L12 Ag<sub>3</sub>Mg by r²SCAN+D3(BJ) => formation energy -0.13 eV/atom
Ba<sub>2</sub>MnZn<sub>2</sub>As<sub>2</sub>O<sub>2</sub> (I4/mmm, tetragonal), (001) in-plane biaxial strain of +0.5% by PET-OMat-S (machine-learned potential) => energy relative to the unstrained cell 0.435 meV/atom, mean in-plane stress, positive in tension 0.685 GPa